Calculated properties

the •As(Ga2As) dangling bond near the Al2O3/GaAs(001) interface with As termination (1.2 Å into the GaAs from interface 1, the upper As-terminated (001) face of GaAs against Al2O3, total charge 0, reaction: among the atoms of As• + HCl, a step that breaks Cl-H and forms As-H) was studied in LC-ωPBE + transition-state theory with a kT/h prefactor (remark: one path at one site in one model; a more direct path may be much lower; not checked against measurements), where its log10 k$_{r}$ (s⁻¹, ZPE-corrected, T = 125 °C) equals -15.5 and its log10 k$_{r}$ (s⁻¹, ZPE-corrected, T = 400 °C) equals -3.6.
Within HISS + transition-state theory with a kT/h prefactor, a Ge dangling bond backed by two Si and one Ge near the interface of SiO$_{2}$ on relaxed Si$_{0.5}$Ge$_{0.5}$(001) (1.4 Å into the Si0.5Ge0.5 from interface 1, total charge +1, reaction: Ge-H + H on an anion → bare Ge + H2) (remark: one path at one site in one model; the same calculation in HSE06 missed its lab check) is found to have a log10 k$_{r}$ (s⁻¹, ZPE-corrected, T = 125 °C) of 7.9 and a log10 k$_{r}$ (s⁻¹, ZPE-corrected, T = 400 °C) of 10.2.
Within HSE06 + transition-state theory with a kT/h prefactor, a dangling bond of Si3≡Si• type near the Si(001)/HfO$_{2}$ interface (0.6 Å into the Si from interface 1, the upper (001) face of Si against HfO2, total charge 0, reaction: Si• + NH3 → Si-NH2 + H) (remark: one path at one site in one model; the bonds that change differ from those named; the released atom ends up bonded, not free; the products have a lower arrangement; not checked against measurements) is found to have a log10 k$_{r}$ (s⁻¹, ZPE-corrected, T = 125 °C) of 4.4 and a log10 k$_{r}$ (s⁻¹, ZPE-corrected, T = 400 °C) of 8.1.
Within r2SCAN+rVV10 + transition-state theory with a kT/h prefactor, a Ge dangling bond back-bonded to three Si atoms near the SiO$_{2}$/relaxed Si$_{0.75}$Ge$_{0.25}$(001) interface (0.5 Å into the Si0.75Ge0.25 from interface 2, total charge 0, reaction: Ge• + H2O → Ge-OH + H) (remark: one path at one site in one model; the released atom ends up bonded, not free; not checked against measurements) is found to have a log10 k$_{r}$ (s⁻¹, ZPE-corrected, T = 125 °C) of 5.5 and a log10 k$_{r}$ (s⁻¹, ZPE-corrected, T = 400 °C) of 8.7.
a defect-free O site near the interface of SiO$_{2}$ on the Si(110) substrate (0.7 Å into the amorphous SiO2 from interface 1, total charge +1, reaction: H in a bond of the channel → H on the interface's O) was studied in HSE06 + transition-state theory with a kT/h prefactor (remark: one path at one site in one model; not checked against measurements), where its log10 k$_{r}$ (s⁻¹, ZPE-corrected, T = 125 °C) equals -3.6 and its log10 k$_{r}$ (s⁻¹, ZPE-corrected, T = 400 °C) equals 3.4.
a Si dangling bond (backed by two Si and one Ge) near the interface of HfO2/SiO2 on Si0.75Ge0.25(001) strained to Si (0.4 Å into the Si0.75Ge0.25 from interface 1, the upper (001) face of Si0.75Ge0.25 against SiO2, total charge 0, reaction: Si-H + H2O → Si-OH + H2) was studied in r2SCAN + transition-state theory with a kT/h prefactor (remark: one path at one site in one model; more than one step, with one saddle converged; the products have a lower arrangement; not checked against measurements), where its log10 k$_{r}$ (s⁻¹, ZPE-corrected, T = 125 °C) equals -5.2 and its log10 k$_{r}$ (s⁻¹, ZPE-corrected, T = 400 °C) equals 2.4.
an O vacancy near the interface of amorphous SiO2 on β-Ga2O3(-201) (5.1 Å into the amorphous SiO2 from interface 1, total charge 0, reaction: Si-Si + a free H atom → Si• + H-Si, or a bridge of H) was studied in LC-ωPBE + transition-state theory with a kT/h prefactor (remark: one path at one site in one model; not checked against measurements), where its log10 k$_{r}$ (s⁻¹, ZPE-corrected, T = 125 °C) equals -1.7 and its log10 k$_{r}$ (s⁻¹, ZPE-corrected, T = 400 °C) equals 4.5.
Within RPBE + transition-state theory with a kT/h prefactor, an O vacancy near the interface of amorphous HfO2 on amorphous SiO2 (model 2) (2.6 Å into the amorphous HfO2 from interface 1, total charge 0, reaction: the O vacancy + H2 → 2 H on its cations) (remark: one path at one site in one model; the products have a lower arrangement; not checked against measurements) is found to have a log10 k$_{r}$ (s⁻¹, ZPE-corrected, T = 125 °C) of -16.7 and a log10 k$_{r}$ (s⁻¹, ZPE-corrected, T = 400 °C) of -4.4.
an O vacancy near the interface of Al2O3 on Al0.25Ga0.75N(0001) (2.7 Å into the amorphous Al2O3 from interface 1, the Ga face, (0001), of Al0.25Ga0.75N against Al2O3, total charge +2, reaction: H in the O vacancy + H on a nearby anion → the vacancy + H2) was studied in HSE06 + transition-state theory with a kT/h prefactor (remark: one path at one site in one model; the products have a lower arrangement; not checked against measurements), where its log10 k$_{r}$ (s⁻¹, ZPE-corrected, T = 125 °C) equals 5.6 and its log10 k$_{r}$ (s⁻¹, ZPE-corrected, T = 400 °C) equals 8.8.
an ordinary near-interface As–As bond in Al$_{2}$O$_{3}$/In$_{0.5}$Ga$_{0.5}$As(001) (As-terminated substrate) (1.2 Å into the In0.5Ga0.5As from interface 1, the upper As-terminated (001) face of In0.5Ga0.5As against Al2O3, total charge 0, reaction: among the atoms of As-As + NH3, a step that breaks As-Al, O-Al and N-H and forms As-H) was studied in HISS + transition-state theory with a kT/h prefactor (remark: one path at one site in one model; a more direct path may be much lower; the products have a lower arrangement; not checked against measurements), where its log10 k$_{r}$ (s⁻¹, ZPE-corrected, T = 125 °C) equals -0.1 and its log10 k$_{r}$ (s⁻¹, ZPE-corrected, T = 400 °C) equals 5.5.
Within HISS + transition-state theory with a kT/h prefactor, an O vacancy near the interface of SiO2 on the polar faces of 4H-SiC (model 3) (1.9 Å into the amorphous SiO2 from interface 1, the Si face, (0001), of 4H-SiC against SiO2, total charge 0, reaction: Si-Si + H2 → Si-H + H-Si) (remark: one path at one site in one model; not checked against measurements) is found to have a log10 k$_{r}$ (s⁻¹, ZPE-corrected, T = 125 °C) of -22.9 and a log10 k$_{r}$ (s⁻¹, ZPE-corrected, T = 400 °C) of -8.0.
V_O near the SiO$_{2}$/Ge(001) interface (0.5 Å into the amorphous SiO2 from interface 1, total charge 0, reaction: Si-Ge + H2 → Si-H + H-Ge) was studied in HISS + transition-state theory with a kT/h prefactor (remark: one path at one site in one model; an end point may not be fully relaxed; may include a change elsewhere in the stack; more than one step, with one saddle converged; not checked against measurements), where its log10 k$_{r}$ (s⁻¹, ZPE-corrected, T = 125 °C) equals -10.6 and its log10 k$_{r}$ (s⁻¹, ZPE-corrected, T = 400 °C) equals -0.8.